Computed values

SrMn(PO₄)₂ (space group P3̄, trigonal) by r2SCAN+U -> stiffness coefficient c15 0.1 GPa
CaPt₂Zn₃ (space group P6/mmm, hexagonal) by DFT (r2SCAN) -> stiffness coefficient c11 158 GPa, stiffness coefficient c12 86.8 GPa, stiffness coefficient c13 88.0 GPa, stiffness coefficient c33 187 GPa, stiffness coefficient c44 33.1 GPa